{"compound": "zinc-blende InP", "space_group": "#216", "system": "O_{P}–O_{P} pair, charge +1, spin 1/2, about Cs symmetry, nucleus: P with 4 In at 2.56 to 2.57 Å, 6.65 Å from the atom with the most spin, mean of 2 alike", "method": "HSE06", "remark": "this charge is never the stable one", "net spin on the atom (in its Voronoi cell) [electrons]": 0.011, "net s spin on the atom (in its PAW sphere) [electrons]": 0.001, "net p spin on the atom (in its PAW sphere) [electrons]": 0.006}
{"compound": "monoclinic HfO2", "system": "Ba_{Hf}–W_{Hf} pair, charge -2, spin 1, about C1 symmetry, nucleus: Hf with 7 O at 2.04 to 2.24 Å, 3.35 Å from the atom with the most spin", "method": "PBEsol on HSE06 geometries", "net spin on the atom (in its Voronoi cell) [electrons]": 0.011}
{"compound": "4H-SiC", "space_group": "#186", "system": "arsenic atom occupying a silicon lattice site next to a vanadium atom occupying a silicon lattice site, 4H polytype, charge 0, spin 1, on the hexagonal site of Si and the quasi-cubic site of Si, about Cs symmetry, nucleus: Si with 4 C at 1.84 to 1.90 Å, 3.1 Å from the atom with the most spin, mean of 2 alike", "method": "r²SCAN on HSE06 geometries", "net spin on the atom (in its Voronoi cell) [electrons]": 0.011}
{"compound": "zinc-blende GaP", "system": "Sb_{Ga}, charge -1, spin 1/2, about C3v symmetry, nucleus: P with 4 Ga at 2.36 to 2.37 Å, 6.65 Å from the atom with the most spin, mean of 3 alike", "method": "PBEsol on HSE06 geometries", "net spin on the atom (in its Voronoi cell) [electrons]": 0.010}
{"compound": "HfSiO4", "space_group": "I41/amd", "system": "Si on Hf's site next to Si on Hf's site, charge +1, spin 1/2, about C1 symmetry, nucleus: Hf with 8 O at 2.11 to 2.28 Å, 4.55 Å from the atom with the most spin", "method": "PBEsol on HSE06 geometries", "net spin on the atom (in its Voronoi cell) [electrons]": -0.001}
{"compound": "cubic Y2O3", "system": "Al_{Y}–Zr_{Y} pair, charge 0, spin 1/2, on the Y site with 6 O at a mean 2.28 Å and the Y site with 6 O at a mean 2.28 Å, about C1 symmetry, nucleus: Y with 6 O at 2.26 to 2.34 Å, 3.85 Å from the atom with the most spin", "method": "r²SCAN on HSE06 geometries", "net spin on the atom (in its Voronoi cell) [electrons]": 0.086}
{"compound": "beta-Si3N4", "space_group": "P63/m", "system": "Hf on Si's site next to O on N's site, charge 0, spin 1/2, on the N site with 3 Si at a mean 1.73 Å, about Cs symmetry, nucleus: Si with 4 N at 1.73 to 1.74 Å, 4.64 Å from the atom with the most spin", "method": "PBEsol on HSE06 geometries", "remark": "this charge is never the stable one", "net spin on the atom (in its Voronoi cell) [electrons]": 0.014}
{"compound": "diamond cubic Si", "space_group": "#227", "system": "Au_{Si}–Sn_{Si} pair, charge +1, spin 1, about C3v symmetry, nucleus: Si with 4 Si at 2.35 to 2.36 Å, 5.94 Å from the atom with the most spin, mean of 6 alike", "method": "r²SCAN on HSE06 geometries", "remark": "the ground state is unsure", "net spin on the atom (in its Voronoi cell) [electrons]": 0.032}
{"compound": "BN", "space_group": "F-43m", "system": "C on B's site next to C on B's site, charge +1, spin 1/2, about Cs symmetry, nucleus: N with 1 C at 1.42 Å and 2 B at 1.53 Å, 2.09 Å from the atom with the most spin", "method": "r²SCAN on HSE06 geometries", "net spin on the atom (in its Voronoi cell) [electrons]": 0.149}
{"compound": "C", "space_group": "Fd-3m", "system": "Hf on C's site, charge +1, spin 1/2, about Cs symmetry, nucleus: Hf with 12 C at 1.89 to 2.66 Å, part of the defect, 1.89 Å from the atom with the most spin", "method": "PBEsol on HSE06 geometries", "net spin on the atom (in its Voronoi cell) [electrons]": 0.131}
{"compound": "ZrHfO4", "space_group": "#7", "system": "Ga_{Hf}–V_{O} pair, polar orthorhombic phase, Hf and Zr in alternate (001) planes, charge -2, spin 1/2, on the O site with 2 Hf and 1 Zr at a mean 2.11 Å, about C1 symmetry, nucleus: Zr with 7 O at 2.04 to 2.25 Å, 3.52 Å from the atom with the most spin", "method": "r²SCAN on HSE06 geometries", "net spin on the atom (in its Voronoi cell) [electrons]": 0.014}
{"compound": "zinc-blende SiGe", "space_group": "F-43m", "system": "Cd on Si's site, an ordered alloy, charge -1, spin 1/2, about Cs symmetry, nucleus: Ge with 4 Si at 2.39 to 2.40 Å, 3.79 Å from the atom with the most spin", "method": "DD-PBE0 on HSE06 geometries", "remark": "sensitive to the k-mesh", "net spin on the atom (in its Voronoi cell) [electrons]": 0.028}
{"compound": "baddeleyite (ZrO2)", "system": "Ga_{Zr}–Nb_{Zr} pair, charge -1, spin 1/2, about C1 symmetry, nucleus: Ga with 5 O at 1.93 to 2.09 Å, part of the defect, 3.15 Å from the atom with the most spin", "method": "PBEsol on HSE06 geometries", "net spin on the atom (in its Voronoi cell) [electrons]": 0.010}
{"compound": "rutile SnO2", "system": "Cr_{Sn}, charge -1, spin 3/2, about D2h symmetry, nucleus: Sn with 6 O at 2.04 to 2.09 Å, 3.15 Å from the atom with the most spin, mean of 2 alike", "method": "r²SCAN on HSE06 geometries", "net spin on the atom (in its Voronoi cell) [electrons]": 0.007}
{"compound": "low quartz (SiO2)", "system": "Hf_{Si}–Hf_{Si} pair, charge +1, spin 1/2, about C1 symmetry, nucleus: Si with 4 O at 1.61 Å, 4.22 Å from the atom with the most spin", "method": "HSE06", "net spin on the atom (in its Voronoi cell) [electrons]": 0.000}
{"compound": "wurtzite AlN", "space_group": "P63mc", "system": "Be on Al's site next to Ge on Al's site, charge -1, spin 1/2, about Cs symmetry, nucleus: Ge with 4 N at 1.95 to 2.00 Å, part of the defect and with the most spin", "method": "r²SCAN on HSE06 geometries", "remark": "this charge is never the stable one", "net spin on the atom (in its Voronoi cell) [electrons]": 0.263}